Calculated properties

Formula & Symmetry & System & Functional & Remark & Result \\
\hline
anatase TiO$_{2}$ & #141 & Y$_\text{Ti}$-H$_\text{i}$, charge 0, C1 but nearly Cs symmetry, local vibrational mode: the 2nd highest of 2, a bend or wag of H across its bond to O & HSE06 at r2SCAN's lattice & - & ω$_{harm}$ 962 cm-1 \\
TiN & Fm-3m & cleavage through a sheet of Nb on Ti sites in the (100) plane, 2.79 Nb per nm² or 1 per 4 primitive cells of the plane, neutral cell, cut between atomic planes 2.12 Å apart, with Ti and N outermost on both sides & RPBE on rescaled r2SCAN geometries & not checked against measurements & W$_{sep}$(with Nb) − W$_{sep}$(pure) per Nb atom for rigid cleavage 0.06 eV; maximum traction under rigid separation (estimated at the r2SCAN peak-traction opening) 27.5 GPa; relative change in cohesive strength vs. the pure crystal (estimated at the r2SCAN peak-stress separation) 2.0 % \\
β-Si3N4(0001) with 6.0 NH2 and 6.0 NH per nm² & - & etch step (*N)2Si(OH)2 + H3PO4(g) → (*N)Si(OH)2(OPO(OH)2)···*NH (H3PO4 adding across the Si-N back bond; once the site has reacted with 1 H2O; the site also has a dative bond to *NH2), 1.50 nm² cell & r2SCAN+rVV10 & a proton is already shared or passed in the adsorbed state & zero-point correction to the adsorption energy before reaction 0.05 eV \\
W & Pm-3n & A15 structure, in tension along [111], other stresses relaxed & DFT (r2SCAN) & - & elastic strain energy per atom under a tensile strain of 1% 1.4 meV/atom; elastic strain energy per atom under a tensile strain of 2.5% 8.7 meV/atom; elastic strain energy per atom under a tensile strain of 5% 33.3 meV/atom; elastic strain energy per atom under a tensile strain of 7.5% 71.6 meV/atom; elastic strain energy per atom under a tensile strain of 10% 121.3 meV/atom; elastic strain energy per atom under a tensile strain of 12.5% 180.8 meV/atom \\